- Cs2Se (Pnma), (011) surface: r²SCAN+rVV10 VBM depth below vacuum 2.6 eV
- Li3AlH6 (R-3), (11-20) surface: r²SCAN+rVV10 VBM depth below vacuum 4.8 eV
- MnAs2O6 (P-31m), (10-12) surface: r2SCAN VBM depth below vacuum 5.7 eV
- SrSnGeO5(110) slab (No. 2): r²SCAN+rVV10 VBM depth below vacuum 6.6 eV
- SnP4O12(001) slab (No. 60): r2SCAN VBM depth below vacuum 9.3 eV
- ZnTaO3(10-11) slab (No. 162): r2SCAN VBM depth below vacuum 5.9 eV
- SrAl2As2O7 (R-3c), (0001) surface: r2SCAN VBM depth below vacuum 4.4 eV
- antiperovskite Ca3SnO(110) slab (No. 221): r2SCAN VBM depth below vacuum 1.9 eV
- Hg2SeS(110) slab (No. 115): r2SCAN VBM depth below vacuum 5.6 eV
- Cs4PaO5 (I4), (110) surface: r2SCAN VBM depth below vacuum 2.8 eV
- SrSn(PO4)2 (C2/c), (311) surface: r2SCAN VBM depth below vacuum 7.5 eV
- CaZnO2(10-14) slab (No. 166): r2SCAN VBM depth below vacuum 4.7 eV